DFT results

Crystal	Symmetry	Case	Method	Result	measured
MnO₂	Pnma, no. 62	-	r2SCANh	band gap by r2SCANh 1.97 eV; excess of the least direct gap over the band gap by r2SCANh 0.01 eV	MnO2 (phase not stated): band gap = 0.25 eV
Ti₃Ni₁₂Al	Im3̄m, no. 229	-	r2SCAN	density 8.06 g/cm³; energy above competing phases 4 meV/atom; cohesive energy 5.05 eV/atom; states at Fermi level 0.42 per eV per atom	-
ordered Hg₀.₅Cd₀.₅P₂	F222, no. 22	-	r2SCAN+rVV10	volume 22.1 Å³ per atom	-
La₂WO₆	Ccce, no. 68	(111) surface plane	r2SCAN	surface energy 0.74 J/m²	-
CaNiIr	Imma, no. 74	(101) surface plane, treated as non-magnetic	PBEsol	surface energy 1.47 J/m²	-
NaSr₂IrO₆	P2₁/c, no. 14	V_O⁰ center, O-rich regime	r2SCAN	formation energy 0.73 eV	-
MnAlGe	P4mm, no. 99	(100) surface plane	r2SCAN	surface energy 1.30 J/m²	-
TiTa₂N₂	R3̄m, no. 166	-	r2SCAN	density 12.32 g/cm³; energy above competing phases 54 meV/atom; cohesive energy 7.38 eV/atom; states at Fermi level 0.42 per eV per atom	-
Cs₅RbPtTe₂	Amm2, no. 38	-	r2SCAN+rVV10	magnetic moment 0.00 μB per atom	-
La2BeSiO2	P63/mmc	-	HSE06	calculated band gap 1.03 eV	-
Hf₂N₂Po	P2₁/c, no. 14	-	r2SCAN	density 10.40 g/cm³; cohesive energy 6.38 eV/atom	-
KBe4P3	R-3m	-	HSE06	calculated band gap 1.34 eV	-
Zn₂Ga₂S₅	P1, no. 1	-	r2SCAN	volume 20.8 Å³ per atom	-
NaMo₂O₅	P1̄, no. 2	(001) surface plane	r2SCAN	surface energy 0.36 J/m²	-
ScHfOs₂	Fm3̄m, no. 225	(311) surface plane	r2SCAN	work function 3.53 eV	-
NdCuCl4	I41/a	-	r2SCAN+rVV10	formation energy -2.02 eV per atom	-